Simulation summary

DFT (r2SCAN) gives Ta2ThSrO8 in P2 a volume of 13.5 Å³/atom. DFT (r2SCAN) predicts that CaTiO3 (calcium titanium trioxide) in Pna21 has a density of 4.01 g/cm³, an energy above competing phases of 7 meV/atom and a cohesive energy of 6.49 eV/atom. Experiment gives CaTiO3 (perovskite, Pnma) a density of 4 g/cm³ (specific gravity). r²SCAN+U predicts that Ta2TiO6 in P42/mnm has a magnetic moment of 0.00 μB/atom. r²SCAN+rVV10 predicts that Ba5SrTe2O12 in I41/a has a volume of 16.0 Å³/atom. hybrid DFT (HSE06) gives SrBa2TeO6 in C2/m a formation energy of -2.37 eV/atom. r²SCAN+rVV10 predicts that Bi3Se4 in R-3m has a magnetic moment of 0.00 μB/atom. Meep, on r²SCAN with the gap of HSE06 predicts that Zn2CaOS2 in P3m1 has a wire-grid extinction ratio at 193 nm of 36.4 dB and a wire-grid transmittance at 193 nm of 15 %. DFT (r2SCAN) gives SnZrO3 in R3m a theoretical band gap of 3.20 eV. r²SCAN+rVV10 predicts that BeZnSe2 in I-42d has a volume of 19.6 Å³/atom. r²SCAN+rVV10 predicts that (OF2)(PF5) in P21 has a density of 2.52 g/cm³, an energy above competing phases of 34 meV/atom and a cohesive energy of 3.29 eV/atom. perturbation theory (r²SCAN) gives Cd3MgSe4 in P-43m an electronic permittivity, as AMSET was given it of 5.7. r²SCAN+rVV10 gives SnP in Pnnm a magnetic moment of 0.00 μB/atom. r²SCANh gives BiInO3 (bismuth indate) in Pnma (remark: with spin-orbit coupling) an energy above competing phases of 53 meV/atom. r²SCAN+rVV10 gives In3Bi2Sb4S12Cl3 in C2/m a bulk modulus of 41 GPa. DFT (r2SCAN) gives AlTb7 in Fm-3m a density of 7.93 g/cm³ and a states at Fermi level of 0.856 per eV per atom. DFT (r2SCAN) predicts that Cs2Zn3Se4 in Ibam has a density of 4.97 g/cm³, an energy above competing phases of -36 meV/atom and a cohesive energy of 2.87 eV/atom. DD-r²SCANH predicts that BeCP2 in I-42d has a theoretical band gap of 1.98 eV. r²SCAN, from the Fermi surface predicts that AlS2 in R3m has a mean plasma frequency in r2SCAN of 4.46 eV. HSE06 with independent particles gives WCs2Se2S2 in Pnma (wavelength: 589) an absorption coefficient at 589 nm on HSE06's bands of 0 per μm and an electronic permittivity by independent particles on HSE06's bands of 4.64. DFT (r2SCAN) predicts that NbRbO2F2 in Pc has a density of 4.32 g/cm³ and a cohesive energy of 5.54 eV/atom. DFT (r2SCAN) predicts that LiBa2ReN4 in P21/m has a theoretical least direct gap of 2.18 eV. DFT (r2SCAN) predicts that a (10-14)-oriented surface of TaScN2 in P63/mmc has a surface energy of 2.89 J/m2. DFT (r2SCAN) predicts that Pt2Os6CaSrSb24 in R-3 has a shear modulus of 67 GPa and a Young's modulus of 166 GPa. hybrid DFT (HSE06) gives ZnSnO2 in C2/m a theoretical band gap of 2.40 eV.